{"formula": "TiNbMoAl", "sg": "P4mm", "xc": "DFT (PBEsol)", "elastic constant C13 [GPa]": 118.7, "elastic constant C33 [GPa]": 222.7, "elastic constant C44 [GPa]": 78.83, "Poisson's ratio (Hill average)": 0.300, "longitudinal speed of sound in a polycrystal [km/s]": 6.224, "transverse speed of sound in a polycrystal [km/s]": 3.329}
{"formula": "InAl3P2As2", "sg": "Cm", "case": "(010) surface, 10.0 Å film", "xc": "DFT-LDA", "electron affinity [eV]": 4.54}
{"formula": "CaMg5Al2", "sg": "C2/m", "xc": "HSE06 hybrid DFT", "volume [Å³ per atom]": 23.4}
{"formula": "(100) IrAsTe surface", "sg": "Pmn21", "case": "slab thickness = 5.9 Å", "xc": "DFT-LDA", "remark": "doubtful: it includes the strain energy of another functional's geometry", "surface energy [J/m²]": 1.57}